Simulation summary

crystal	symmetry	functional	remark	E_f [eV/atom]
Au2CuP	P4/mmm, #123	HSE06	doubtful: it includes the strain energy of another functional's geometry	0.25
Pt3Au3NiSn	Amm2, #38	SevenNet-l3i5 (machine-learned potential)	-	-0.09
Ge4S5Te3	P3m1, #156	LDA	doubtful: it includes the strain energy of another functional's geometry	-0.17
CaCuAs	P4/nmm	rMS-RPBEl	-	-0.72
LaYMnRh2	Pmmn, #59	r²SCAN	-	-0.67
Ta2MoWCo8	P-4m2, #115	MS2	doubtful: it includes the strain energy of another functional's geometry	-0.06
Al5SiS4	I4/m, #87	PET-OMAD-S (machine-learned potential)	-	-0.55
Sr4TeSe3	P4/mmm	r²SCAN-L	doubtful: it includes the strain energy of another functional's geometry	-2.16
NbZrSTe3	P3m1, #156	HSE06	doubtful: it includes the strain energy of another functional's geometry	-0.85
BeZnHg4S2Se4	Cm, #8	PET-OMat-S (machine-learned potential)	-	-0.37
Sb2GaP2As	I4mm	GGA-PBEsol	-	0.06
Ti3TaC2N2	R-3m, #166	GGA-PBEsol	-	-1.39
Fe2Co5Ni	I4/mmm	BEEF-vdW	-	-0.01
Au2ZnGa3	Pn-3m, #224	OFR2	doubtful: it includes the strain energy of another functional's geometry	-0.21
LiCaCl3	Cmc21, #36	r²SCAN+D3(BJ)	-	-2.47
Sc5Ag4Sn	P4/mmm, #123	r²SCAN	-	-0.35
WAl3	I4/mmm, #139	GGA-PBEsol	-	-0.10
Rb2PbBr4	C2/m, #12	PET-OMat-S (machine-learned potential)	doubtful: it relaxed to a cell whose proportions differ from the given one's by over 8%	-1.54
TiCo4Ir	F-43m, #216	mBEEF	doubtful	-0.27
La2CuAu3Sn4	P-4m2, #115	PET-MAD-S 1.6 (machine-learned potential)	-	-0.59
Cu2AlInO4	R-3m, #166	SevenNet-l3i5 (machine-learned potential)	-	-1.52
Ta4FeCu3	Pmmm, #47	r²SCAN	doubtful: it includes the strain energy of another functional's geometry	0.15
Hf4TiS4Se6	P3m1, #156	HSE06	doubtful: it includes the strain energy of another functional's geometry	-1.55
RuNi2Pt2Pd	I4mm, #107	PET-OMat-S (machine-learned potential)	-	0.00